Computed values

compound, space group, system, theory, remark, result
bare TiC(100), -, "ordered monolayer of the phosphonic acid C12H27O3P (R-PO(OH)2 → RPO3H* + ½ H2, R = dodecyl)", optB88-vdW on rev-vdW-DF2 geometries, "not checked against measurements; a small difference, which magnifies errors", ΔE_rxn per additional molecule for a coverage change from 3.06 to 3.57 nm⁻² (exothermic if negative) -4.3 eV; ΔE_rxn per additional molecule for a coverage change from 3.57 to 4.29 nm⁻² (exothermic if negative) -3.3 eV
SiHCl2 adsorbed on Ni-terminated δ-Ni2Si(100) (axes b < a < c) precovered with 22.9 Ni per nm², -, simulation cell of 1.05 nm² in the surface plane, rev-vdW-DF2, this method missed its lab check on clean surfaces, "formation energy referenced to gas-phase HCl, SiH4 and H2 -4.08 eV; adsorption energy difference from the bare surface (positive if weaker) -0.70 eV"
amorphous In-Ga oxide (In:Ga = 2:1), -, "random atom, defect-free", LAK ΔSCF on r2SCAN geometries, not checked against measurements; a learned potential made the glass, "In 3d XPS binding-energy shift from the element's mean in the defect-free film (16-site average) -0.07 eV; lowest In 3d core-level shift among 16 sites, relative to the mean In 3d binding energy of the defect-free film -0.44 eV; In 3d BE shift vs. the defect-free film's In mean (highest of 16 sites) 0.59 eV; dispersion (1 s.d.) of indium 3d core-level shifts among 16 sites 0.28 eV; mean In 3d core-level binding-energy shift over the 7 sites bonded to 5 O (relative to the In mean in the defect-free film) 0.12 eV; mean In 3d core-level binding-energy shift over the 9 sites bonded to 6 O (relative to the In mean in the defect-free film) -0.21 eV"
amorphous GeS2, -, "reaction Ge-S + H2 → Ge-H + H-S of one molecule with one Ge-S bond, at one 2.14 Å bond picked for a low product, with the attacked Ge bonded to 3 S, and the leaving S to 2 Ge at an angle of 104° to the bond, at the transition state", r2SCAN+rVV10, a learned potential made the glass; the attacked bond doesn't fully break, imaginary normal-mode frequency with the remainder of the glass matrix immobilized 1276 cm-1; internuclear distance r between the attacked germanium and the leaving sulfur 2.28 Å; Ge···H separation of the attacked centre and the guest molecule's attacking atom 1.70 Å; H(attacking)–H(transferred) distance 1.04 Å; distance between the leaving S and the transferred H 1.80 Å
reaction Rh(C2H4)2(acac)* → Rh(C2H4)2* + acac* on Rh(111) precovered with 5.1 C2H5 per nm², -, "1.57 nm² cell, acac: acetylacetonate", r2SCAN+rVV10//rev-vdW-DF2, the same calculation in rev-vdW-DF2 missed its lab check on clean surfaces' barriers; DFT didn't follow the whole path; the slab's lower magnetic state isn't used, E_a from the adsorbed reactant 2.55 eV; energy of the activated complex relative to the reactant in the gas phase 1.76 eV
a Si dangling bond (backed by three O) near the interface of SiO2 on Si(110), -, "4.3 Å into the amorphous SiO2 from interface 2, total charge 0, reaction: Si-H + H2O → Si-OH + H2", HSE06 + transition-state theory with a kT/h prefactor, one path at one site in one model; may include a change elsewhere in the stack; not checked against measurements, "log10 of the backward rate constant in s⁻¹, including ZPE correction, at 125 °C -14.2; log10 of the backward rate constant in s⁻¹, including ZPE correction, at 400 °C -2.9"
interstitial fluorine in amorphous gallium zinc oxide (Ga:Zn = 2:1), -, "site where it relaxes to a fluoride ion in the -1 charge state, F coordinated to Ga (1.89 Å) and Zn (2.16 Å), Fermi level at the CBM, relative to ½F2", DD-PBE0, a learned potential made the glass; not checked against measurements; one site in one model, formation energy in charge state -1 -3.91 eV
Mo3Al, "Pm-3n, No. 223", substitutional chromium on the aluminum site (CrAl), r2SCAN, -, net Bader charge of chromium 0.34 e; μ(Cr) 2.42 μB; trace of the relaxation volume tensor 0.2 Å^3; minimum Cr-Mo distance 2.76 Å